Computed values

## monoclinic KH<sub>3</sub>Se<sub>2</sub>O<sub>6</sub> (P2<sub>1</sub>/c)
r2SCAN+rVV10 results
electrons per atom (filled shells, K 3p): 6.0
band centre from the valence band top (filled shells, K 3p): -10.85 eV
electrons per atom (filled shells, H 1s): 0.4
band centre from the valence band top (filled shells, H 1s): -6.66 eV
electrons per atom (filled shells, Se 4p): 2.2
band centre from the valence band top (filled shells, Se 4p): -4.56 eV

## hexagonal LaSF (lanthanum fluoride sulfide) (P6<sub>3</sub>/mmc)
r²SCAN results
electrons per atom (filled shells, La 5d): 1.3
band centre from the valence band top (filled shells, La 5d): -2.74 eV
electrons per atom (filled shells, La 4f): 0.2
band centre from the valence band top (filled shells, La 4f): -1.55 eV
electrons per atom (filled shells, S 3p): 4.7
band centre from the valence band top (filled shells, S 3p): -0.96 eV

## orthorhombic AgC<sub>4</sub>PN<sub>4</sub>F<sub>2</sub> (Pbcm)
r²SCAN results
electrons per atom (filled shells, N 2p): 3.5
band centre from the valence band top (filled shells, N 2p): -3.59 eV
electrons per atom (filled shells, F 2p): 5.4
band centre from the valence band top (filled shells, F 2p): -5.14 eV

## orthorhombic GaFe<sub>5</sub> (Cmmm)
r²SCAN results
electrons per atom (filled shells, Fe 3d): 6.7
band centre from the Fermi level (filled shells, Fe 3d): -2.62 eV
electrons per atom (filled shells, Ga 4s): 1.3
band centre from the Fermi level (filled shells, Ga 4s): -7.65 eV
electrons per atom (filled shells, Ga 4p): 2.8
band centre from the Fermi level (filled shells, Ga 4p): -4.01 eV

## orthorhombic InCu<sub>2</sub>Sc<sub>6</sub> (Immm)
r²SCAN results
electrons per atom (filled shells, In 5p): 3.0
band centre from the Fermi level (filled shells, In 5p): -2.04 eV

## Ti3PtZn2 (P4mm)
r²SCAN results
electrons per atom (filled shells, Ti 3d): 3.0
band centre from the Fermi level (filled shells, Ti 3d): -1.59 eV
electrons per atom (filled shells, Pt 5d): 9.0
band centre from the Fermi level (filled shells, Pt 5d): -4.06 eV
electrons per atom (filled shells, Zn 3d): 9.9
band centre from the Fermi level (filled shells, Zn 3d): -7.44 eV

## triclinic V<sub>7</sub>Sb<sub>3</sub>O<sub>24</sub> (P1)
r2SCAN+U results
electrons per atom (filled shells, V 3d): 2.9
band centre from the valence band top (filled shells, V 3d): -4.63 eV
electrons per atom (filled shells, Sb 5s): 0.6
band centre from the valence band top (filled shells, Sb 5s): -9.67 eV
electrons per atom (filled shells, Sb 5p): 1.0
band centre from the valence band top (filled shells, Sb 5p): -6.64 eV

## monoclinic Bi<sub>2</sub>RhCa<sub>2</sub> (C2/m)
r2SCAN+rVV10 results
electrons per atom (filled shells, Rh 4d): 8.7
band centre from the Fermi level (filled shells, Rh 4d): -2.13 eV
electrons per atom (filled shells, Bi 6s): 1.8
band centre from the Fermi level (filled shells, Bi 6s): -11.34 eV
electrons per atom (filled shells, Bi 6p): 4.0
band centre from the Fermi level (filled shells, Bi 6p): -2.99 eV

## tetragonal SnAlAg<sub>2</sub> (P4/mmm)
r²SCAN results
electrons per atom (filled shells, Ag 4d): 9.8
band centre from the Fermi level (filled shells, Ag 4d): -5.52 eV
electrons per atom (filled shells, Al 3p): 2.5
band centre from the Fermi level (filled shells, Al 3p): -3.97 eV
electrons per atom (filled shells, Sn 5s): 1.6
band centre from the Fermi level (filled shells, Sn 5s): -7.07 eV

## tetragonal Al<sub>2</sub>RhCoFe<sub>2</sub>Hf<sub>2</sub> (P-4m2)
r²SCAN results
electrons per atom (filled shells, Hf 5d): 3.2
band centre from the valence band top (filled shells, Hf 5d): -2.86 eV
electrons per atom (filled shells, Fe 3d): 7.0
band centre from the valence band top (filled shells, Fe 3d): -1.40 eV
electrons per atom (filled shells, Co 3d): 7.9
band centre from the valence band top (filled shells, Co 3d): -2.03 eV

## monoclinic Mn<sub>5</sub>NaBr<sub>12</sub> (C2/m)
r2SCAN+U+rVV10 results
electrons per atom (filled shells, Mn 3d): 5.2
band centre from the valence band top (filled shells, Mn 3d): -3.41 eV
electrons per atom (filled shells, Br 4p): 5.5
band centre from the valence band top (filled shells, Br 4p): -2.16 eV

## La2Pt4AlGe3 (P-4m2)
r²SCAN results
electrons per atom (filled shells, Al 3p): 2.0
band centre from the Fermi level (filled shells, Al 3p): -3.38 eV
electrons per atom (filled shells, Ge 4s): 1.4
band centre from the Fermi level (filled shells, Ge 4s): -9.28 eV
electrons per atom (filled shells, Ge 4p): 2.8
band centre from the Fermi level (filled shells, Ge 4p): -3.78 eV